Calculated properties

With MS2, we obtain for Pt7ZnCu (P312) a density of states within about 0.4 eV of the Fermi level of 0.837 states/eV per atom.
With LDA, we obtain for arsenic replacing silicon in Sc2SiTe (R-3m, #166) (site fraction 1/7) a density of states within about 0.4 eV of the Fermi level of 0.253 states/eV per atom.
Calculations on Mn2Au9Ag (P4/mmm) with r2SCAN (remark: not the ground state) yield a density of states within about 0.4 eV of the Fermi level of 0.341 states/eV per atom, a spin polarisation near the Fermi level of -22.32 % and a largest spin moment on one atom of 4.491 μB.
With rVV10, we obtain for a neutral missing tantalum atom in TiHfTaSe6 (P1, #1) (36 atoms per supercell) a density of states within about 0.4 eV of the Fermi level of 0.298 states/eV per atom.
Calculations on a neutral Mo vacancy (site 1 of 2) in Ta2Mo2S7Te (P3m1) (36-atom cell) with r²SCAN+rVV10 yield a density of states within about 0.4 eV of the Fermi level of 0.437 states/eV per atom.
With BEEF-vdW, we obtain for Zr3CoRh2Cu3Si6 (F222, #22) a density of states within about 0.4 eV of the Fermi level of 0.552 states/eV per atom.
Calculations on TaWSi (P-62m, #189) with r2SCAN yield a density of states within about 0.4 eV of the Fermi level of 0.338 states/eV per atom.
With r²SCAN+rVV10, we obtain for Sn substituting for Ge in Ti4Co7Ge6 (Im-3m) (1 in 12) a density of states within about 0.4 eV of the Fermi level of 0.740 states/eV per atom.